First-principles data

DD-r2SCAN gives As$_\text{O}$ in alpha-quartz O$_{2}$Si (#154) (in its lowest form at each charge) (remark: not checked against measurements) an algebraically smallest eigenvalue of P$_{ij}$, the elastic dipole tensor, in the -1 charge state with E$_{F}$ at the valence-band edge (positive if the crystal expands) of 3.4 eV, a middle of the three eigenvalues of the elastic dipole P, charge state q = -1, Fermi level pinned at the VBM, P > 0 for expansion of 7.5 eV and a maximum eigenvalue of the elastic dipole tensor P$_{ij}$ for q = -1 and E$_{F}$ = E$_{VBM}$ (positive = expansive) of 15.4 eV. harmonic transition-state theory on optB88-vdW//rev-vdW-DF2 predicts that CH$_{3}$C(CH$_{2}$)CH$_{3}$(a) → CH$_{3}$C(CH)CH$_{3}$(a) + H(a) on the Cu(111) facet (remark: the same calculation in rev-vdW-DF2 missed its lab check on barriers) has a log10 of the forward rate constant in s⁻¹ at 200 °C of -3.1, a log10 of the forward rate constant in s⁻¹ at 300 °C of -0.3, a log10 of the forward rate constant in s⁻¹ at 400 °C of 1.6, a log10 of the reverse reaction rate per site in s⁻¹ at unit coverages and 300 °C of 6.1 and a log10 of the reaction probability per gas-surface collision at 300 °C of -11.3. transition-state theory on rev-vdW-DF2//r2SCAN+rVV10 predicts that the reaction O-H* + Ru(EtCp)2 → O-Ru(EtCp)* + EtCpH (Ru(EtCp)2 = bis(ethylcyclopentadienyl)ruthenium) at a full inhibitor layer of aniline (bound by aniline + OH* → C6H6N* + H2O; 2.3 per nm²), less one molecule per cell, on hydroxylated monoclinic ZrO2(-111), with 4.5 bridging OH per nm² (1.33 nm² cell, gas at 10 Pa) (remark: not checked against measurements; an unconfirmed saddle; the separated products may be too high; with estimated vibrations) has a log₁₀ of the net reaction rate per surface site (s⁻¹) at 150 °C, side reactions ignored of -16.9, a log₁₀ of the net reaction rate per surface site (s⁻¹) at 250 °C, side reactions ignored of -14.1 and a log₁₀ of the net reaction rate per surface site (s⁻¹) at 350 °C, side reactions ignored of -12.1. rev-vdW-DF2 gives the reaction Cu(acac)2* → Cu(acac)* + acac* on Al-terminated θ-CuAl2(001) precovered with 2.7 CH3CH(CH2)CH3 per nm² (1.83 nm² cell, acac: acetylacetonate) (remark: this method missed its lab check on clean surfaces' barriers; the surface itself rearranges; the layer rearranges into a higher form than its reference, and a lower one may exist; the search may have missed a lower arrangement of the layer; the clean surface's value is doubtful) a ΔΔE_TS (covered − clean, each vs. gas phase) of 0.16 eV. r²SCAN predicts that an O atom (bonded to 1 In, 2 Ga and 1 Zn; 3.56 Å from the defect) at interstitial H (charge +1; as a hydroxyl; nearest metals Ga at 2.6 Å, Zn at 2.7 Å, In at 2.7 Å, In at 3.0 Å and In at 3.0 Å) in non-crystalline InGaZnO$_{4}$ formed by cooling at 270 kelvin per picosecond (remark: such values missed their lab check; a learned potential made the glass; includes a lasting rearrangement of the glass; the sign means little, as η is near 1) has a nuclear quadrupole coupling constant C_Q of ¹⁷O of 2.03 MHz and a η (EFG) of 0.92. LAK on r2SCAN geometries predicts that an In atom (bonded to 5 O; 2.36 Å from the defect) at interstitial H (charge -1; as a hydroxyl; nearest metals Zn at 2.2 Å, In at 2.4 Å, Zn at 2.5 Å, In at 2.6 Å and Zn at 2.6 Å) in amorphous In-Zn oxide (In:Zn = 1:3) (remark: such values missed their lab check, which had only other elements; a learned potential made the glass; it may ionize in a larger cell; metals trap two of the electrons, and in HSE06 such forms are almost never as stable as charge +1; includes a lasting rearrangement of the glass) has a ¹¹⁵In quadrupolar coupling constant C_Q of 214 MHz. r2SCAN+rVV10 gives a surface Cu atom (bonded to O, and to Cl of the adsorbate; 0.6 Å below the adsorbate-free surface's top heavy atom) beside reacted HCl (split into Cl (on Cu) and H (on O)) on bare, unpassivated (111) Cu$_{2}$O (coverage 0.81 per nm²) (remark: another termination may be more stable; the surface is metastable, as it has a lower form; includes a rearrangement of the slab; other products may be lower) a d_Cu-O of 1.85 angstrom and a surface–adsorbate Cu–Cl bond length of 2.10 angstrom. RPBE//rev-vdW-DF2 gives the step in which adsorbed W(CH$_{3}$)Cl$_{5}$ and adsorbed H react to give adsorbed WCl$_{5}$ and adsorbed CH$_{4}$ on W(110) (remark: the path may rise further; the barrier may be far too high, as the path may not begin at the reactant's lowest pose; only an estimate, as no saddle converged; the top lies below the separated reactants or products) an E$_{act}$ vs. separately adsorbed reactants of -0.07 eV.